Computed values

According to r²SCAN+rVV10, a single Sn adatom on bare TaC(100) (remark: this method missed its lab check on metal adatoms) has an adsorption energy from the free atom (negative if bound) of -3.617 eV.